First-principles data

formula  symmetry  system  functional  remark  defect formation energy [eV]
Nb2ZrSnS8  P3m1, No. 156  neutral missing sulfur atom (V_{S}) (site 3 of 8), pure-element reservoirs, 48-atom supercell  MACE-MPA-0 (machine-learned potential)  doubtful: it includes the strain energy of another functional's geometry  2.57
Al3GaPd4La2  C222, No. 21  neutral missing palladium atom (V_{Pd}) (site 1 of 3), pure-element reservoirs, 30-atom supercell  HSE06  doubtful: it includes the strain energy of another functional's geometry  1.94
Y8P3S4  C2/m, No. 12  neutral missing yttrium atom (V_{Y}) (next to 2 P and 3 S), pure-element reservoirs, 30-atom supercell  HSE06  doubtful: it includes the strain energy of another functional's geometry  2.76
Mg2ZrSnO6  R3  neutral Mg vacancy (site 1 of 2), 40-atom cell, from the pure elements  HSE06  doubtful: it includes the strain energy of another functional's geometry  10.04
spinel CdIn2Se4  Fd-3m  neutral Cd-on-In antisite, 28-atom cell, from the pure elements  r2SCAN  -  1.23
AlGaInSb3  P3m1, No. 156  neutral fluorine interstitial (F_{i}), pure-element reservoirs, 36-atom supercell  HSE06  doubtful: it includes the strain energy of another functional's geometry  -2.86
Ti2LaSrO6  I-42m, No. 121  neutral missing oxygen atom (V_{O}) (4-fold site), pure-element reservoirs, 40-atom supercell  AM05  doubtful: it includes the strain energy of another functional's geometry  6.12
Mg12PtIn3  P4/mmm  neutral Pt interstitial, 32-atom cell, from the pure elements  r2SCAN-L  doubtful: it includes the strain energy of another functional's geometry  -0.74
TiPd3La2Ge4  P-4m2, No. 115  neutral palladium on the germanium site (Pd_{Ge}) (site 1 of 3), pure-element reservoirs, 30-atom supercell  HSE06  doubtful: it includes the strain energy of another functional's geometry  0.33
Ga3AlN4  I-42m  neutral Al-on-Ga antisite (site 1 of 2), 32-atom cell, from the pure elements  PBEsol+D3(BJ)  doubtful: it includes the strain energy of another functional's geometry  -1.82
AlGa3NP3  P3m1, No. 156  neutral aluminum on the gallium site (Al_{Ga}) (next to 3 N and 1 P), pure-element reservoirs, 32-atom supercell  PBEsol  -  -1.06
hafnium germanate (HfGeO4)  Cmmm, No. 65  neutral missing oxygen atom (V_{O}) (next to 1 Ge and 2 Hf), pure-element reservoirs, 24-atom supercell  PBEsol  -  5.26
Ti2NbSi6  C222  neutral Si vacancy (14-fold site), 36-atom cell, from the pure elements  HSE06  doubtful: it includes the strain energy of another functional's geometry  3.12
NiLa2  C2/m, No. 12  neutral missing nickel atom (V_{Ni}), in the lanthanum-rich limit, using a cell of 30 atoms  PBEsol  -  0.26
Sr2Ti2O5  P4/mmm  neutral Sr vacancy (8-fold site), 36-atom cell, from the pure elements  BEEF-vdW  doubtful: it includes the strain energy of another functional's geometry  3.05
NaCsSe  P4/nmm, No. 129  neutral missing sodium atom (V_{Na}), pure-element reservoirs, 24-atom supercell  r2SCAN  -  2.94
Ni4ScMg  F-43m, No. 216  neutral missing nickel atom (V_{Ni}), pure-element reservoirs, 24-atom supercell  PBEsol  -  1.98
Zr2CoNi3Si4  P-4m2  neutral Ni-on-Co antisite, 40-atom cell, from the pure elements  MACE-MPA-0 (machine-learned potential)  -  -0.01
Ni3Au4  I4/mmm  neutral Ni vacancy (13-fold site), 35-atom cell, Ni-rich  r2SCAN  -  0.66
Mo2TiWTe8  P1, No. 1  neutral titanium on the molybdenum site (Ti_{Mo}) (site 1 of 2), pure-element reservoirs, 24-atom supercell  r2SCAN+rVV10  -  -0.69
Pd3Y4Ge  Pmm2, No. 25  neutral missing yttrium atom (V_{Y}) (next to 1 Ge and 6 Pd), pure-element reservoirs, 32-atom supercell  r2SCAN+D3(BJ)  -  3.15
Ru5CoAl6  P4/mmm  neutral Ru vacancy (site 1 of 3), 24-atom cell, from the pure elements  r2SCAN  -  1.47
Ga4AuPt3Ba2  P-4m2, No. 115  neutral missing platinum atom (V_{Pt}) (4-fold site), pure-element reservoirs, 30-atom supercell  PBEsol  -  1.33
GaZn3Ag12  P4/mmm, No. 123  neutral zinc on the silver site (Zn_{Ag}) (site 3 of 5), pure-element reservoirs, 32-atom supercell  PBEsol  -  -0.02
Hf3Zr3Ti2N8  Cm  neutral Ti vacancy (site 2 of 2), 48-atom cell, from the pure elements  r2SCAN  -  2.19
Ni2PtRhGe2  P4mm, No. 99  neutral missing rhodium atom (V_{Rh}), pure-element reservoirs, 24-atom supercell  PBEsol  -  0.97
Co4LaCaP4  P4/mmm, No. 123  neutral boron interstitial (B_{i}), pure-element reservoirs, 40-atom supercell  PBEsol  -  0.99
Y4C2Te  P2_1/m, No. 11  neutral missing tellurium atom (V_{Te}), pure-element reservoirs, 28-atom supercell  LDA  doubtful: it includes the strain energy of another functional's geometry  4.32
Hf2STe3  C2/m, No. 12  neutral missing hafnium atom (V_{Hf}) (8-fold site), pure-element reservoirs, 36-atom supercell  PET-MAD-S 1.6 (machine-learned potential)  doubtful: it includes the strain energy of another functional's geometry  5.59
Al8CoTi3  P2/m, No. 10  neutral missing aluminum atom (V_{Al}) (site 4 of 5), pure-element reservoirs, 24-atom supercell  PBEsol  -  2.62
NiCo5Se8  I-4m2, No. 119  neutral oxygen interstitial (O_{i}), pure-element reservoirs, 28-atom supercell  WC  doubtful: it includes the strain energy of another functional's geometry  -0.36
CaIr4Si2  P42/mnm  neutral Ir vacancy, 28-atom cell, from the pure elements  rev-vdW-DF2  doubtful: it includes the strain energy of another functional's geometry  1.70